DFT results

r2SCAN+rVV10 shifted to the HSE06 gap run on C12H9BrN2 (space group P-1) finished: refractive index at 589 nm for light polarized at 35° to b = 1.84, refractive index for 589 nm light polarised at an angle of 38° to the a-axis = 2.25, refractive index at 15° from [001] at a wavelength of 589 nm = 3.79
r2SCAN+U shifted to the HSE06 gap run on O₁₀P₂SrV₂ (space group Fdd2) finished: refractive index along the a axis at 589 nm = 2.02, real part of the refractive index for E ∥ b at 589 nm = 1.84, RI at 589 nm (along c) = 1.90